Computed values

polar orthorhombic (Pca21) Hf0.5Zr0.5O2 with Ce on 6.25% of the cation sites, (111) film at -2% biaxial strain, one quasi-random Hf15Zr15Ce2O64 cell
functional: PBEsol
remark: not checked against measurements
lattice constant a: 5.208 Å
lattice constant b: 5.033 Å
lattice constant c: 5.061 Å

perovskite CaTiO3:La,Ga (1 La_Ca + 1 Ga_Ti per 8 f.u.), single quasirandom supercell with P1 symmetry at zero stress, pseudocubic axes a, b, c from shortest to longest
functional: r2SCAN+rVV10
remark: not checked against measurements
lattice constant a: 3.816 Å
lattice constant b: 3.825 Å
lattice constant c: 3.827 Å
volume per formula unit: 55.87 Å³
mean bond angle at the anions that join octahedra: 155.1 degrees
largest deviation of a cell angle from 90°: 0.8 degrees